DFT results

Task: estimate the revPBE result for t-HfO2.
Answer: energy difference ΔE with respect to the Pca21 phase 30.40 meV atom⁻¹